DFT results

| Crystal | Method | Distance to the nearest In atom (at its lowest site) [Å] | Height above the clean surface's outermost atom (at its lowest site) [Å] | Bader charge (at its lowest site) [e] | Magnitude of its Hirshfeld spin moment (at its lowest site) [μB] |
|---|---|---|---|---|---|
| isolated Cl adatom on the bare InP(110) surface | r2SCAN+rVV10 | 2.38 | 1.63 | -0.64 | 0.00 |